Simulation summary

cubic manganese mononitride (MnN) (F-43m) by r2SCAN meta-GGA → G-modulus 38 GPa, Young's modulus E 106 GPa
rhombohedral BiSc3Ge12Se18 (R-3) by r2SCAN+rVV10 → B_0 43 GPa
tetragonal La4Ga2O(112) surface (I4/mmm) by r2SCAN meta-GGA → E_vac − E_F 3.22 eV
tetragonal SnGe25Si14 (P-4) by r2SCAN meta-GGA → donor level depth E_C − E_D (hydrogenic model) 7.8 meV, hydrogenic donor radius 65.3 Å, static permittivity ε_s in the screened Coulomb potential of a point charge 14.2